[r²SCANh] K₃GdF₆ (P2₁/c): site-resolved spin magnetic moment of Gd = 6.85 μ_B
[revPBE+D3] PbVO₃Cl (Pnma): formation enthalpy = -1.8 eV per atom